1. ThCr2Si2-type BaCo2As2 (I4/mmm, #139): DFT-r2SCAN Ba-5d N(EF) per eV per Ba atom 0.45, Co-3d N(EF) per eV per Co atom 0.81, As-4s N(EF) per eV per As atom 0.021, As-4p N(EF) per eV per As atom 0.32
2. PtBi4 (C2/c, #15): r2SCAN+rVV10 Pt-5d N(EF) per eV per Pt atom 0.19, Bi-6s N(EF) per eV per Bi atom 0.036, Bi-6p N(EF) per eV per Bi atom 0.34
3. BaNiAs2 (Cmcm, #63): DFT-r2SCAN Ba-5d N(EF) per eV per Ba atom 0.16, Ni-3d N(EF) per eV per Ni atom 0.52, As-4s N(EF) per eV per As atom 0.028, As-4p N(EF) per eV per As atom 0.32
4. TbCuSi (P63/mmc): DFT-r2SCAN Tb-5d N(EF) per eV per Tb atom 0.75, Cu-3d N(EF) per eV per Cu atom 0.076, Si-3p N(EF) per eV per Si atom 0.17
5. VFe3 (Fm-3m, #225): DFT-r2SCAN V-3d N(EF) per eV per V atom 0.60, Fe-3d N(EF) per eV per Fe atom 0.30
6. Fe3S (I-4, #82): DFT-r2SCAN Fe-3d N(EF) per eV per Fe atom 0.38, S-3p N(EF) per eV per S atom 0.075
7. MnPd2Ag (I4/mmm, #139): DFT-r2SCAN Mn-3d N(EF) per eV per Mn atom 0.22, Pd-4d N(EF) per eV per Pd atom 0.16, Ag-4d N(EF) per eV per Ag atom 0.060
8. Nb3Au2 (I4/mmm, #139): DFT-r2SCAN Nb-4d N(EF) per eV per Nb atom 0.87, Au-5d N(EF) per eV per Au atom 0.10